DFT results

compound; system; method; remark; log10 of the zero-point-corrected forward rate per second (at 125 °C); log10 of the zero-point-corrected forward rate per second (at 400 °C); log10 of the zero-point-corrected reverse rate per second (at 125 °C); log10 of the zero-point-corrected reverse rate per second (at 400 °C)
O-vacancy defect near the interface between SiO2 and Si(001); 0.0 Å into the Si from interface 1, total charge +1, reaction: Si-H-Si → Si-Si + H on a nearby anion; r2SCAN + transition-state theory with a kT/h prefactor; "one path at one site in one model; more than one step, with one saddle converged; not checked against measurements"; -4.5; 2.8; 1.6; 6.4